Calculated properties

formula	space group	case	functional	remark	result
orthorhombic Tm3B5O12	Pmna	O vacancy, 4h position, fractional coordinates 0, 0.24, 0.93, optimal growth conditions for forming this defect	r2SCAN with HSE06 band edges	further charges may be stable	formation energy at the VBM for charge state +2 -5.42 eV; formation energy at the VBM for charge state +1 -1.15 eV; formation energy at the VBM for charge state 0 3.11 eV; formation energy at the VBM for charge state -1 10.09 eV
monoclinic C8H8Cu2N8	P21/c	C vacancy, on the 4e position, fractional coordinates 0.44, 0.56, 0.8	r2SCAN+rVV10 with HSE06 band edges	-	(0/-1) acceptor level above the valence band 2.13 eV; (0/-1) acceptor level below the conduction band 1.96 eV
monoclinic Ba2ZnO3	C2/c	neutral Zn vacancy, zinc chemical potential at its upper limit	r²SCAN	-	defect formation enthalpy ΔH_f 5.27 eV
monoclinic CaAlTaO5	C2/c	(11-2) slab, O termination above O and CaAlO, from the bulk band edges	HSE06	-	electron affinity 3.19 eV
triclinic C2H7GdO8S	P-1	(01-1) slab, O termination above H	r2SCAN+rVV10	-	γ_surf 0.44 J/m²
hexagonal Tb3CuSiSe7	P63	self-trapped hole	r²SCAN	no self-trapped carrier was found	E_ST 0.00 eV
cubic Mg6ZrO8	Fm-3m	F at the O position, on the 24e position, fractional coordinates 0.24, 0, 0	r2SCAN with HSE06 band edges	further charges may be stable; The perfect crystal gains by a distortion that a defect or a carrier set off in another calculation, so it is probably unstable at 0 K, and these numbers are for the undistorted form	(+1/0) donor level above the valence band 4.79 eV; (+1/0) donor level below the conduction band 1.42 eV
orthorhombic BaSrMnSe3	Pnma	(100) slab, Sr termination above Se, Ba, Se, Mn and Se, from the bulk band edges	HSE06	-	electron affinity 0.79 eV